Simulation summary

r2SCAN+rVV10 predicts that ThK2Cl6 in P2_1/c has a K 3p orbital occupancy per atom of 6.0, an occupied K 3p band centre relative to the VBM of -10.94 eV, a Th 6d orbital occupancy per atom of 2.1, a Th 5f orbital occupancy per atom of 0.6, an occupied Th 5f band centre relative to the VBM of -0.57 eV and a Cl 3p orbital occupancy per atom of 5.5.

DFT-r2SCAN gives Zn4CuRh5 in P4/mmm a Rh 4d orbital occupancy per atom of 8.7, an occupied Rh 4d band centre relative to EF of -2.02 eV, a Cu 3d orbital occupancy per atom of 9.6, an occupied Cu 3d band centre relative to EF of -2.69 eV, a Zn 3d orbital occupancy per atom of 10 and an occupied Zn 3d band centre relative to EF of -6.72 eV.

DFT-r2SCAN gives TiNdGe in P4/nmm a Nd 5d orbital occupancy per atom of 2.2, an occupied Nd 5d band centre relative to EF of -1.56 eV, a Ti 3d orbital occupancy per atom of 2.8, an occupied Ti 3d band centre relative to EF of -1.25 eV, a Ge 4s orbital occupancy per atom of 1.4 and an occupied Ge 4s band centre relative to EF of -8.35 eV.

DFT-r2SCAN predicts that Al9Co3Y2 in C2/c has an Y 4d orbital occupancy per atom of 2.5, an occupied Y 4d band centre relative to EF of -2.26 eV, a Co 3d orbital occupancy per atom of 8.1, an occupied Co 3d band centre relative to EF of -1.43 eV, an Al 3p orbital occupancy per atom of 2.2 and an occupied Al 3p band centre relative to EF of -3.30 eV.

DFT-r2SCAN predicts that Bi2WHf6 in P-62m has a Bi 6p orbital occupancy per atom of 3.6 and an occupied Bi 6p band centre relative to EF of -3.79 eV.

DFT-r2SCAN predicts that Re3Nd2Si5 in P4/mnc has a Nd 5d orbital occupancy per atom of 2.4, an occupied Nd 5d band centre relative to EF of -2.84 eV, a Re 5d orbital occupancy per atom of 6.2, an occupied Re 5d band centre relative to EF of -2.64 eV, a Si 3p orbital occupancy per atom of 2.7 and an occupied Si 3p band centre relative to EF of -3.85 eV.

DFT-r2SCAN gives IrRu4V5 in P4/mmm a V 3d orbital occupancy per atom of 3.8, an occupied V 3d band centre relative to EF of -2.65 eV, a Ru 4d orbital occupancy per atom of 7.3, an occupied Ru 4d band centre relative to EF of -3.46 eV, an Ir 5d orbital occupancy per atom of 8.0 and an occupied Ir 5d band centre relative to EF of -3.63 eV.

DFT-r2SCAN predicts that Zr4Ir7Ga6 in Im-3m has a Zr 4d orbital occupancy per atom of 2.9, an occupied Zr 4d band centre relative to EF of -2.96 eV, an Ir 5d orbital occupancy per atom of 7.9, an occupied Ir 5d band centre relative to EF of -3.04 eV, a Ga 4s orbital occupancy per atom of 1.1 and an occupied Ga 4s band centre relative to EF of -7.20 eV.

DFT-r2SCAN gives Sn3Cd3Th2 in Pmmm a Th 6d orbital occupancy per atom of 3.4, an occupied Th 6d band centre relative to EF of -2.44 eV, a Th 5f orbital occupancy per atom of 0.5, an occupied Th 5f band centre relative to EF of -1.15 eV, a Cd 4d orbital occupancy per atom of 9.9 and an occupied Cd 4d band centre relative to EF of -9.14 eV.

DFT-r2SCAN predicts that V3Ti2C4 in C2/m has a Ti 3d orbital occupancy per atom of 2.8, an occupied Ti 3d band centre relative to EF of -2.92 eV, a V 3d orbital occupancy per atom of 3.8, an occupied V 3d band centre relative to EF of -3.32 eV, a C 2p orbital occupancy per atom of 3.3 and an occupied C 2p band centre relative to EF of -4.25 eV.

DFT-r2SCAN gives CuLuOS in P4/nmm a Lu 5d orbital occupancy per atom of 1.3, an occupied Lu 5d band centre relative to the VBM of -4.46 eV, a Lu 4f orbital occupancy per atom of 14, an occupied Lu 4f band centre relative to the VBM of -4.09 eV, a Cu 3d orbital occupancy per atom of 9.8 and an occupied Cu 3d band centre relative to the VBM of -2.11 eV.

r2SCAN+rVV10 gives AgKCsBr3 in P2_1/m a Br 4p orbital occupancy per atom of 5.7 and an occupied Br 4p band centre relative to the VBM of -1.14 eV.

r2SCAN+U predicts that K2Ni(CO3)(PO4) in P21/m has a P 3p orbital occupancy per atom of 1.1, an occupied P 3p band centre relative to the VBM of -4.75 eV, an O 2p orbital occupancy per atom of 4.9 and an occupied O 2p band centre relative to the VBM of -3.15 eV.

r2SCAN+rVV10 predicts that HgSrCl6 in P-1 has a Hg 5d orbital occupancy per atom of 9.9, an occupied Hg 5d band centre relative to the VBM of -5.17 eV, a Cl 3p orbital occupancy per atom of 5.4 and an occupied Cl 3p band centre relative to the VBM of -1.74 eV.

r2SCAN+rVV10 predicts that K3UV2Se6 in C2/m has a K 3p orbital occupancy per atom of 6.0, an occupied K 3p band centre relative to the VBM of -14.51 eV, a U 6d orbital occupancy per atom of 2.5, a U 5f orbital occupancy per atom of 2.9, an occupied U 5f band centre relative to the VBM of -1.13 eV and a V 3d orbital occupancy per atom of 3.7.

r2SCAN+U gives Mn2AsPO7 in Cm a P 3p orbital occupancy per atom of 1.1, an occupied P 3p band centre relative to the VBM of -6.31 eV, an O 2p orbital occupancy per atom of 5.1 and an occupied O 2p band centre relative to the VBM of -4.00 eV.

DFT-r2SCAN gives CsNH2SO3 in Pnma a S 3p orbital occupancy per atom of 1.3, an occupied S 3p band centre relative to the VBM of -5.97 eV, an O 2p orbital occupancy per atom of 4.9 and an occupied O 2p band centre relative to the VBM of -2.37 eV.

DFT-r2SCAN gives Ir2MgLa2 in C2/c a La 5d orbital occupancy per atom of 2.3, an occupied La 5d band centre relative to EF of -2.54 eV, a La 4f orbital occupancy per atom of 0.2, an occupied La 4f band centre relative to EF of -2.05 eV, an Ir 5d orbital occupancy per atom of 8.1 and an occupied Ir 5d band centre relative to EF of -2.54 eV.

r2SCAN+U gives SrNpP2O8 in Cmce an O 2p orbital occupancy per atom of 5.0 and an occupied O 2p band centre relative to the VBM of -3.04 eV.

DFT-r2SCAN gives Ac2CN3Cl in Cmmm an Ac 6d orbital occupancy per atom of 1.4, an occupied Ac 6d band centre relative to the VBM of -3.12 eV, an Ac 5f orbital occupancy per atom of 0.4, an occupied Ac 5f band centre relative to the VBM of -2.84 eV, a C 2p orbital occupancy per atom of 1.9 and an occupied C 2p band centre relative to the VBM of -6.07 eV.

r2SCAN+U predicts that CaNiAsO5H in P2_12_12_1 has an As 4p orbital occupancy per atom of 1.2, an occupied As 4p band centre relative to the VBM of -5.67 eV, an O 2p orbital occupancy per atom of 5.1 and an occupied O 2p band centre relative to the VBM of -3.48 eV.

r2SCAN+U+rVV10 gives Tl2SnVBr6 in P21/c a Tl 6s orbital occupancy per atom of 2.0, an occupied Tl 6s band centre relative to the VBM of -4.26 eV, a Tl 6p orbital occupancy per atom of 0.8, a Sn 5s orbital occupancy per atom of 1.9, an occupied Sn 5s band centre relative to the VBM of -5.51 eV and a Sn 5p orbital occupancy per atom of 1.4.

r2SCAN+rVV10 predicts that PtLa2Se in P6_3/mmc has a Se 4p orbital occupancy per atom of 4.6 and an occupied Se 4p band centre relative to EF of -3.53 eV.

r2SCAN+rVV10 predicts that Cs8As2Se in Immm has a Se 4p orbital occupancy per atom of 5.4 and an occupied Se 4p band centre relative to the VBM of -2.04 eV.